With hybrid DFT (HSE06), we obtain for a vanadium dopant on a zirconium site in baddeleyite (zirconia) (charge -2, spin 3/2, about C1 symmetry, nucleus: O with 3 Zr at 2.08 to 2.15 Å, 2.71 Å from the atom with the most spin) an isotropic ¹⁷O hyperfine coupling a of -6.86 MHz, an axial ¹⁷O hyperfine coupling b (A∥ = a + 2b) of -1.01 MHz, a quadrupole coupling eQVzz/h of ¹⁷O of 1.86 MHz, a field-gradient asymmetry η of 0.39, a net spin on the atom (in its Voronoi cell) of 0.027 electrons and a net s spin on the atom (in its PAW sphere) of 0.002 electrons.
Calculations on Zn_Al-F_O in sapphire (alumina) (charge +1, spin 1/2, about C1 symmetry, nucleus: O with 4 Al at 1.87 to 2.03 Å, 2.51 Å from the atom with the most spin) with hybrid DFT (HSE06) yield an isotropic ¹⁷O hyperfine coupling a of -15.2 MHz, an axial ¹⁷O hyperfine coupling b (A∥ = a + 2b) of -20.4 MHz, a quadrupole coupling eQVzz/h of ¹⁷O of -1.02 MHz, a field-gradient asymmetry η of 0.72, a net spin on the atom (in its Voronoi cell) of 0.117 electrons and a net s spin on the atom (in its PAW sphere) of 0.003 electrons.
Calculations on S_O-Nb_Hf in baddeleyite-type hafnium oxide (charge 0, spin 1/2, on the O site with 3 Hf at a mean 2.08 Å, about C1 symmetry, nucleus: O with 1 Nb at 2.11 Å and 3 Hf at 2.15 to 2.24 Å, 2.11 Å from the atom with the most spin, the higher in isotropic coupling's size of 2 such) with hybrid DFT (HSE06) yield an isotropic ¹⁷O hyperfine coupling a of -1.15 MHz, an axial ¹⁷O hyperfine coupling b (A∥ = a + 2b) of -6.03 MHz, a quadrupole coupling eQVzz/h of ¹⁷O of 0.84 MHz, a field-gradient asymmetry η of 0.78, a net spin on the atom (in its Voronoi cell) of 0.047 electrons and a net p spin on the atom (in its PAW sphere) of 0.018 electrons.